Computed values

crystal & symmetry & case & theory & calculated bandgap [eV] & experiment \\
\hline
cyclododecasulfur (S) & - & ε$_{biax}$ = +0.8% in the (010) plane & rev-vdW-DF2 & 1.97 & unstrained S (Fddd): band gap 2.65 eV (direct) \\
Al$_{4}$CdSb$_{4}$Se & R3m & - & DFT-r2SCAN & 1.20 & - \\
CdCu$_{2}$SiSe$_{4}$ & Ama2 & - & DFT-r2SCAN & 0.00 & - \\
La2Zr2O7 & C2/m & +3% biaxial strain in the (001) plane, other dimensions held & DFT-PBEsol & 4.03 & - \\
Pb$_{2}$ZnPtO$_{6}$ & R3 & R3 ordering, 47% unlike pairs & DFT-HSE06 & 0.00 & - \\
C$_{4}$HN$_{5}$ & P2$_{1}$/c & P = 4 GPa & DD-r²SCANH & 6.23 & - \\
Al$_{6}$NbTi & Cmme & P = 8 GPa & DFT-PBEsol & 0.00 & - \\
TiLiNaTeO$_{6}$ & R3 & - & DFT-HSE06 & 4.63 & - \\
ordered Mg$_{0.5}$Cd$_{0.5}$CO$_{3}$ & R-3 & using the MgFeC$_{2}$O$_{6}$ cell parameters & B3PW91 & 6.42 & - \\
YF3 & P63/mmc & - & DFT-HSE06 & 9.86 & - \\
Ni$_{5}$Mn & P-62m & - & DFT-r2SCAN & 0.00 & - \\
BiSr$_{2}$TlO$_{5}$ & Immm & - & evGW0@r²SCAN & 3.53 & - \\
Al$_{4}$Ni$_{3}$Ru & P4/mmm & - & rMS-RPBEl & 0.00 & - \\
InTlF$_{6}$ & R-3 & using the TlGaF$_{6}$ cell parameters & WC & 2.82 & - \\
C$_{20}$H$_{18}$ & C2 & - & rVV10 & 2.79 & - \\
H$_{4}$Hg$_{2}$N$_{2}$BrCl & Pmm2 & +2.4% biaxial (001) strain at constant perpendicular cell length & DD-r²SCANH & 4.35 & - \\
Zr2N2Te & P63/mmc & - & DFT-HSE06 & 0.00 & - \\
SnHf$_{2}$SSe$_{5}$ & P3m1 & - & MGGAC & 1.14 & - \\
In5AlGa2PAs7 & Pm & -1.5% biaxial strain in the (100) plane & DFT-HSE06 & 0.87 & - \\
Mg$_{2}$SnCd$_{2}$Se$_{5}$ & I4mm & - & DFT-PBEsol & 0.00 & - \\
PbMg$_{3}$SrN$_{4}$ & Cm & +1.5% uniaxial strain parallel to [001] & DFT (LDA) & 0.39 & - \\
ordered Ga$_{0.4}$In$_{0.6}$N & C2/m & - & evGW0@r²SCAN & 1.21 & - \\
Pt$_{3}$Ti$_{2}$ZrSi$_{3}$ & P3m1 & +2% biaxial (0001) strain at constant perpendicular cell length & DFT-r2SCAN & 1.12 & - \\
La$_{2}$MgSiO$_{6}$ & R-3 & ε$_{biax}$ = -2.4% in the (0001) plane & DFT-HSE06 & 5.32 & - \\